First-principles data

Ge-doped polar orthorhombic Hf₀.₇₅Zr₀.₂₅O₂ (Pca2₁) with Ge on 6.25% of cation sites, stress-free, one quasi-random Hf23Zr7Ge2O64 cell, single domain, axis 1 the long one and 3 along the polarization as counted from fluorite | HSE06 (remark: not checked against measurements) | piezoelectric constant d33,f of a clamped film (along c): -4.80 pm/V
Zn/Zr co-substituted wurtzite GaN with cation-site fractions of 8.33% Zn and 8.33% Zr, (0001) film at +2% biaxial strain, one quasi-random Ga40Zn4Zr4N48 cell, single domain | r²SCAN (remark: the same calculation in r2SCAN+rVV10 missed its lab check) | piezoelectric constant d33,f of a clamped film (along its normal): 4.80 pm/V
polar orthorhombic (Pca21) ZrO2 with Zn on 3.12% of the cation sites and compensating vacancies on 1.56% of the O sites, (001) film at +2% biaxial strain, one quasi-random Zr31ZnO63 cell, single domain, axis 1 the long one and 3 along the polarization as counted from fluorite | LDA (remark: not checked against measurements) | piezoelectric constant d33,f of a clamped film (along its normal): -6.35 pm/V
wurtzite ZnO alloyed with Ca at 50% of the cation sites, stress-free, one quasi-random Zn24Ca24O48 cell, single domain | HSE06 (remark: the same calculation in r2SCAN+rVV10 missed its lab check) | piezoelectric constant d33,f of a clamped film (along c): 29.56 pm/V